formula; symmetry; method; in-plane optical anisotropy Δn
Hg(SCN)2; C2/m; derived from perturbation theory for the dielectric response (r²SCAN); 0.634